Computed values

Compound, System, Theory, Remark, Result
amorphous In-Ga-Zn oxide (In:Ga:Zn = 2:1:3), "In atom (bonded to 6 O; to 5 O without the defect; 3.88 Å from the defect) at interstitial H (charge -1; as H on metal; nearest metals Zn at 1.7 Å, Zn at 1.7 Å, Zn at 2.5 Å, Zn at 2.7 Å and In at 3.0 Å)", HSE06 on r2SCAN geometries, "such values missed their lab check, which had only other elements; a learned potential made the glass; usually not the lowest form at this charge; includes a lasting rearrangement of the glass; the sign means little, as η is near 1", ¹¹⁵In NQCC (C_Q) -166 MHz
"amorphous mixed oxide of indium, gallium and zinc in the atomic proportions 4:1:1", "In atom (bonded to 5 O; to 6 O without the defect; 2.56 Å from the defect) at an O vacancy (charge +2; the missing O was bonded to 4 In; nearest metals In at 2.0 Å, In at 2.3 Å, In at 2.5 Å, In at 2.6 Å and In at 3.1 Å)", LAK on r2SCAN geometries, "such values missed their lab check, which had only other elements; a learned potential made the glass; includes a lasting rearrangement of the glass", ¹¹⁵In NQCC (C_Q) 270 MHz
a-InGaZnO₄ obtained at a quenching rate of 270 K ps⁻¹, "In atom (bonded to 6 O; 3.90 Å from the defect) at an O vacancy holding one H (charge -1; as H on metal; the missing O was bonded to 1 In, 1 Ga and 2 Zn; nearest metals Ga at 1.7 Å, Zn at 1.9 Å, In at 2.1 Å, Zn at 2.2 Å and Zn at 3.4 Å)", HSE06 on r2SCAN geometries, "such values missed their lab check, which had only other elements; a learned potential made the glass; metals trap two of the electrons, and in HSE06 such forms are almost never as stable as charge +1", ¹¹⁵In NQCC (C_Q) -157 MHz
a-InGaO (In:Ga = 1:2), "In atom (bonded to 5 O; 3.75 Å from the defect) at an O vacancy holding one H (charge -1; as H on metal; the missing O was bonded to 3 In and 1 Ga; nearest metals Ga at 1.8 Å, In at 2.2 Å, In at 2.4 Å, In at 2.7 Å and Ga at 2.8 Å)", HSE06 on r2SCAN geometries, "such values missed their lab check, which had only other elements; a learned potential made the glass; metals trap two of the electrons, and in HSE06 such forms are almost never as stable as charge +1; includes a lasting rearrangement of the glass", ¹¹⁵In NQCC (C_Q) 221 MHz
a-InZnO (In:Zn = 2:1), "In atom (bonded to 5 O; 3.56 Å from the defect) at an O vacancy (charge +2; the missing O was bonded to 3 In; nearest metals In at 2.0 Å, In at 2.3 Å, Zn at 3.3 Å, In at 3.3 Å and In at 3.6 Å)", r2SCAN, "such values missed their lab check, which had only other elements; a learned potential made the glass; the structure isn't a minimum in HSE06; includes a lasting rearrangement of the glass", ¹¹⁵In NQCC (C_Q) 125 MHz; asymmetry parameter η of the electric field gradient tensor 0.78
amorphous-phase In₂O₃, "In atom (neighbours O at 2.12, 2.23, 2.24, 2.25, 2.45 and 2.52 Å; H at 1.91 Å; nearest metal In at 3.22 Å; 1.91 Å from the defect) at interstitial H (charge -1; as H on metal; nearest metals In at 1.9 Å, In at 2.0 Å, In at 2.8 Å, In at 3.3 Å and In at 3.6 Å)", LAK on r2SCAN geometries, "such values missed their lab check, which had only other elements; a learned potential made the glass; usually not the lowest form at this charge", ¹¹⁵In NQCC (C_Q) 185 MHz; asymmetry parameter η of the electric field gradient tensor 0.74
a-InGaO (In:Ga = 3:1), "In atom (bonded to 6 O at 2.05 to 2.45 Å), defect-free, melt-quenched sample 7", HSE06 on r2SCAN geometries, "such values missed their lab check, which had only other elements; a learned potential made the glass", ¹¹⁵In NQCC (C_Q) -239 MHz
amorphous In-Ga-Zn oxide (In:Ga:Zn = 3:2:1), "In atom (bonded to 5 O; to 6 O without the defect; 3.05 Å from the defect) at an O vacancy holding two H (charge 0; as two H on metals; the missing O was bonded to 2 In, 1 Ga and 1 Zn; nearest metals Zn at 1.7 Å, Ga at 2.0 Å, In at 2.8 Å, In at 2.8 Å and In at 3.2 Å)", r2SCAN, "such values missed their lab check, which had only other elements; a learned potential made the glass; includes a lasting rearrangement of the glass", ¹¹⁵In NQCC (C_Q) 314 MHz; asymmetry parameter η of the electric field gradient tensor 0.62
"amorphous mixed oxide of indium, gallium and zinc in the atomic proportions 2:3:1", "In atom (bonded to 6 O at 2.09 to 2.32 Å), defect-free, melt-quenched sample 3", HSE06 on r2SCAN geometries, "such values missed their lab check, which had only other elements; a learned potential made the glass", ¹¹⁵In NQCC (C_Q) 196 MHz
a-InGaO (In:Ga = 1:1), "In atom (bonded to 6 O at 2.10 to 2.55 Å), defect-free, melt-quenched sample 5", HSE06 on r2SCAN geometries, "such values missed their lab check, which had only other elements; a learned potential made the glass", ¹¹⁵In NQCC (C_Q) 280 MHz
"amorphous mixed oxide of indium, gallium and zinc in the atomic proportions 1:3:2", "In atom (bonded to 6 O at 2.05 to 2.48 Å), defect-free, melt-quenched sample 8", HSE06 on r2SCAN geometries, "such values missed their lab check, which had only other elements; a learned potential made the glass", ¹¹⁵In NQCC (C_Q) 271 MHz
a-InGaO (In:Ga = 2:1), "In atom (bonded to 6 O; 3.66 Å from the defect) at an O vacancy with one H 4.3 Å away (charge -1; as H on metal; the missing O was bonded to 2 In and 1 Ga; the metals nearest to the vacant site are In at 1.8 Å, In at 2.0 Å, In at 2.2 Å, In at 2.3 Å and In at 3.8 Å)", LAK on r2SCAN geometries, "such values missed their lab check, which had only other elements; a learned potential made the glass; it may ionize in a larger cell; metals trap two of the electrons, and in HSE06 such forms are almost never as stable as charge +1; the sign means little, as η is near 1", ¹¹⁵In NQCC (C_Q) 170 MHz